Computed values

r2SCAN+D4 gives Ga4PN3 in #215 a ΔE_mix vs. F-43m GaP and F-43m GaN of 219.0 meV/atom.